{"compound": "NiPd₃Pt₄", "space_group": "C2/m", "method": "r²SCAN", "unit-cell parameter a [Å]": 8.743, "lattice constant b [Å]": 3.870, "unit cell dimension c [Å]": 7.773}
{"compound": "CuAg₂SbTe₄", "space_group": "I4̄2m", "method": "r²SCAN", "unit-cell parameter a [Å]": 6.230, "unit cell dimension c [Å]": 12.91, "theoretical density [g/cm³]": 6.041, "mean nearest-neighbour (NN) spacing [Å]": 2.655, "minimum atomic pair distance r_min [Å]": 2.577}
{"compound": "AlCoMnB₂", "space_group": "Amm2", "method": "PBEsol", "unit-cell parameter a [Å]": 2.765, "lattice constant b [Å]": 2.884, "unit cell dimension c [Å]": 11.13, "theoretical density [g/cm³]": 6.079, "mean nearest-neighbour (NN) spacing [Å]": 1.992, "minimum atomic pair distance r_min [Å]": 1.748}
{"compound": "V₅Se₄", "space_group": "I4/m", "system": "Pt-on-vanadium substitution (Pt_V) (12-fold site), 1 of 15 replaced", "method": "PBEsol", "unit-cell parameter a [Å]": 9.295, "unit cell dimension c [Å]": 3.220, "average bond length at the dopant site (12 nearest neighbors) [Å]": 2.715, "ΔV_atom/V_atom [%]": 0.833}
{"compound": "Ge₉Si₅", "space_group": "Cm", "system": "Sb-on-Ge substitution (Sb_Ge) (site 2 of 9), 1 of 27 replaced", "method": "r²SCAN", "unit-cell parameter a [Å]": 6.887, "lattice constant b [Å]": 3.967, "unit cell dimension c [Å]": 22.72, "average bond length at the dopant site (4 nearest neighbors) [Å]": 2.622, "ΔV_atom/V_atom [%]": 1.526}
{"compound": "CdIn2GeAs4", "space_group": "I-42m", "method": "r²SCAN", "unit-cell parameter a [Å]": 6.049, "unit cell dimension c [Å]": 11.76, "theoretical density [g/cm³]": 5.515, "mean nearest-neighbour (NN) spacing [Å]": 2.523, "minimum atomic pair distance r_min [Å]": 2.447}
{"compound": "Sr₅Ge₃", "space_group": "I4/mcm", "system": "La-on-Sr substitution (La_Sr) (4-fold site), 5% La-doped", "method": "r²SCAN", "unit-cell parameter a [Å]": 8.138, "unit cell dimension c [Å]": 15.82, "average bond length at the dopant site (4 nearest neighbors) [Å]": 3.201, "ΔV_atom/V_atom [%]": -0.448}
{"compound": "thortveitite-type indium disilicate", "system": "Hf-on-In substitution (Hf_In), 1 of 6 replaced", "method": "r²SCAN", "unit-cell parameter a [Å]": 6.723, "lattice constant b [Å]": 8.672, "unit cell dimension c [Å]": 4.702, "average bond length at the dopant site (6 nearest neighbors) [Å]": 2.091, "ΔV_atom/V_atom [%]": 1.342}
{"compound": "Sn₅Te₇", "space_group": "P3̄m1", "system": "Br-on-Te substitution (Br_Te) (site 1 of 4), 1 of 21 replaced", "method": "r2SCAN+rVV10", "unit-cell parameter a [Å]": 4.280, "unit cell dimension c [Å]": 24.14, "average bond length at the dopant site (6 nearest neighbors) [Å]": 3.241, "ΔV_atom/V_atom [%]": 0.561}
{"compound": "SnSbTe₃", "space_group": "P2₁/m", "system": "Si-on-Sb substitution (Si_Sb), 1 of 8 replaced", "method": "r2SCAN+rVV10", "unit-cell parameter a [Å]": 7.248, "lattice constant b [Å]": 4.229, "unit cell dimension c [Å]": 10.46, "average bond length at the dopant site (6 nearest neighbors) [Å]": 2.853, "ΔV_atom/V_atom [%]": -1.163}
{"compound": "In₂Pd₇Ba₃", "space_group": "C2/m", "system": "Tl-on-In substitution (Tl_In), 1 of 6 replaced", "method": "PBEsol", "unit-cell parameter a [Å]": 10.03, "lattice constant b [Å]": 5.776, "unit cell dimension c [Å]": 9.376, "average bond length at the dopant site (6 nearest neighbors) [Å]": 2.749, "ΔV_atom/V_atom [%]": 0.277}
{"compound": "Li2MgGeTe4", "space_group": "I-4", "method": "r²SCAN", "unit-cell parameter a [Å]": 6.463, "unit cell dimension c [Å]": 12.07}